chalcopyrite-type ZnSiP2, temperature: 300 | DFT-r2SCAN | c-axis lattice thermal conductivity at 300 K from the Boltzmann transport equation with r2SCAN 27.91 W/m·K
Sc2CoCuSn2 (Pmc21), (102) surface | r2SCAN+rVV10 | surface energy σ 1.49 J/m²
tetragonal thorium ruthenium germanide (ThRu2Ge2) (I4/mmm, No. 139), (105) face | r2SCAN+rVV10 | surface energy σ 1.80 J/m²
KYTe2 (R-3m) | Boltzmann equation in r2SCAN+rVV10 | proportion of κL due to wave-like phonon tunnelling at 300 K (Boltzmann equation, r2SCAN) 2.27 % | κph anisotropy ratio (max/min, 300 K, r2SCAN-BTE) 1.74 | lowest directional κL at 300 K (r2SCAN, phonon BTE) 2.42 W/m·K | average phonon linewidth-to-frequency ratio at 300 K from the Boltzmann transport equation with r2SCAN 1.34 % | direction-averaged lattice thermal conductivity κL at 300 K from dispersion-corrected r2SCAN 3.6 W/m·K
CdI2-type SnSe2, temperature: 900, bands: hse06, carriers: holes, doping: 19 | phonons at Γ and the response to a field (r2SCAN+rVV10) | relative permittivity εr (static, AMSET input) 16.6 | effective PO phonon energy ħω_PO 27 meV
orthorhombic Mn-Sn compound Mn8Sn5 (Pnma, No. 62) | DFT-r2SCAN | density 7.15 g/cm^3 | energy relative to competing phases 6 meV/atom | cohesive energy of the solid 3.30 eV/atom | DOS(EF) 0.52 per eV per atom
monoclinic Ti-Os compound Ti5Os(40-1) slab (C2/m, No. 12) | DFT-r2SCAN | work function Φ 3.61 eV
2H-CoAgO2 (P6_3/mmc, No. 194) | r2SCAN, at 300 K with vibrations | V(300 K) from r2SCAN with phonon contributions 10.99 Å³/atom
wurtz-kesterite ZnAg2SiS4 | DFT-r2SCAN | c-axis lattice thermal conductivity at 300 K from the Boltzmann transport equation with r2SCAN 0.61 W/m·K
PdCd (P4/mmm) | DFT-r2SCAN | total magnetic moment per atom 0.00 μB/atom
monoclinic WO3 (P2_1/c, No. 14) | Boltzmann equation in r2SCAN | proportion of κL due to wave-like phonon tunnelling at 300 K (Boltzmann equation, r2SCAN) 11.24 % | κph anisotropy ratio (max/min, 300 K, r2SCAN-BTE) 1.89 | lowest directional κL at 300 K (r2SCAN, phonon BTE) 5.30 W/m·K | average phonon linewidth-to-frequency ratio at 300 K from the Boltzmann transport equation with r2SCAN 1.84 % | average κL (r2SCAN, 300 K) 7.07 W/m·K
BeZnSn2As4 (I-4) | DFT-r2SCAN | volume per atom 23.7 Å³/atom
Sb3Se4 (C2/m), (001) surface | r2SCAN+rVV10 | work function Φ 4.67 eV
monoclinic cesium silver telluride (CsAg3Te3) (C2/m, No. 12) | DFT-r2SCAN | total magnetic moment per atom 0.00 μB/atom
orthorhombic FeAg2GeSe4 (Pmn2_1, No. 31) | DFT-r2SCAN | max. atomic moment 3.30 μ_B | magnetization 0.00 T | energy gain of the FM state over the most stable alternative spin configuration -10 meV per magnetic atom
monoclinic zirconium nitride (Zr5N6) (C2/m, No. 12) | DFT-r2SCAN | G 147 GPa | elastic modulus 360 GPa
cubic Cs-K-Au compound Cs12K3Au4(100) slab (Im-3m, No. 229) | DFT-r2SCAN | surface energy σ 0.10 J/m²
tetragonal Mg5TeSe4(101) slab (I-4m2, No. 119) | r2SCAN+rVV10 | surface energy σ 0.67 J/m²
enargite-type Cu3PS4 | r2SCAN, of the electrons alone, at long wavelengths | optical birefringence 0.079 | refractive index 2.938
tetragonal magnesium manganese telluride (MgMnTe2) (P-4m2, No. 115), temperature: 300 | Boltzmann equation in the hybrid HSE06 (remark: without scattering by spins) | mean phonon thermal conductivity at 300 K from Boltzmann transport with the HSE06 hybrid functional 12.18 W/m·K | lattice thermal conductivity along the least conductive direction at 300 K (BTE, HSE06) 11.80 W/m·K | κL,max/κL,min at 300 K (HSE06, BTE) 1.09
Zr3AlO (Cmcm) | r2SCAN, for the best-conducting or the mean polarisation (remark: above a zero of ε1 at 1.47 eV that is too damped to count) | lowest plasmon excitation energy (polarization-averaged or polarized along the best-conducting direction) 16.19 eV
orthorhombic Sr-Pt compound Sr4Pt (Cmce, No. 64) | r2SCAN+rVV10 | ΔEf -0.43 eV/atom
orthorhombic Hf-Fe-Al compound HfFeAl (Amm2, No. 38) | r2SCAN+DMFT at 600 K with a fixed double counting, paramagnetic, with an assumed rate for phonons | dc resistivity ρ at T = 600 K (DMFT) 121 μΩ-cm
cubic AgBC4N4 (P-43m, No. 215) | DFT-r2SCAN | volume per atom 18.9 Å³/atom
chalcopyrite MgGeP2 | Boltzmann equation in r2SCAN+rVV10 | proportion of κL due to wave-like phonon tunnelling at 300 K (Boltzmann equation, r2SCAN) 0.95 % | κph anisotropy ratio (max/min, 300 K, r2SCAN-BTE) 1.14 | lowest directional κL at 300 K (r2SCAN, phonon BTE) 21.69 W/m·K | average phonon linewidth-to-frequency ratio at 300 K from the Boltzmann transport equation with r2SCAN 0.70 % | direction-averaged lattice thermal conductivity κL at 300 K from dispersion-corrected r2SCAN 22.7 W/m·K
Fe7Ni5 (Cmmm) | r2SCAN, from the optical spectrum | Drude plasma frequency 6.30 eV
rhombohedral Sc2GeS (R-3m, No. 166) | Boltzmann equation in r2SCAN | proportion of κL due to wave-like phonon tunnelling at 300 K (Boltzmann equation, r2SCAN) 1.06 % | average phonon linewidth-to-frequency ratio at 300 K from the Boltzmann transport equation with r2SCAN 0.65 %
tetragonal thorium copper carbide (Th2CuC2) (I4/mmm, No. 139) | DFT-r2SCAN | volume per atom 17.9 Å³/atom
stannite-type HgCu2GeTe4, temperature: 900, bands: hse06, doping: 19 | Boltzmann transport with scattering in proportion to the density of states (r2SCAN's bands fitted to HSE06's, with spin-orbit coupling) | thermoelectric power for 10¹⁹ electrons/cm³ at 900 K in the DOS scattering model -170 μV/K | Seebeck coefficient at 900 K and a hole concentration of 10¹⁹ cm⁻³ (scattering rate proportional to the DOS) -108 μV/K
double perovskite ScBa2SbO6, temperature: 300 | Boltzmann equation in the hybrid HSE06 | mean phonon thermal conductivity at 300 K from Boltzmann transport with the HSE06 hybrid functional 8.32 W/m·K | lattice thermal conductivity along the least conductive direction at 300 K (BTE, HSE06) 8.32 W/m·K | κL,max/κL,min at 300 K (HSE06, BTE) 1.00 | mean relative phonon linewidth at 300 K (BTE, HSE06) 1.56 % | coherence fraction κC/κL at 300 K (HSE06, BTE) 3.44 %
cubic Al6Sr4O12Se(310) slab (I-43m, No. 217) | r2SCAN+rVV10 (remark: may be polar) | surface energy σ 1.50 J/m²
trigonal Ga2Mg2Te2S3 (P-3m1, No. 164) | strained cells' stresses (r2SCAN+rVV10) | longitudinal elastic constant supplied to AMSET 67 GPa